Crystal  System  Functional  R(Ga-N_LG) in the reactant, LG = leaving group [Å]  Total Wiberg-Mayer bond order to the leaving ligand  k_rel (relaxed force constant) of the bond undergoing dissociation [N/m]  net charge on the dissociating ligand in the undissociated reactant from Bader analysis [e]  Electronic dissociation energy to unrelaxed fragments [kJ/mol]
gas-phase reaction GaCl2(NEtMe) → GaCl2 + NEtMe  -  PBE0-D3(BJ)  1.786  1.00  414  -0.46  316
gas-phase reaction GaMe3(py) → GaMe3 + pyridine  py: pyridine  PBE0-D3(BJ)  2.160  0.40  72  0.09  100
gas-phase reaction GaH2(NHMe) → GaH2 + NHMe  -  PBE0-D3(BJ)  1.805  1.11  383  -0.53  372
the gas-phase reaction Ga(NEtMe) → Ga + NEtMe  -  PBE0-D3(BJ)  1.881  1.05  265  -0.57  305
the gas-phase reaction GaCl2(NC4H8) → GaCl2 + NC4H8  NC4H8: pyrrolidino  PBE0-D3(BJ)  1.780  1.01  422  -0.46  314
gas-phase reaction Ga(NH2)2(NMe2) → Ga(NH2)2 + NMe2  -  PBE0-D3(BJ)  1.810  0.91  373  -0.55  317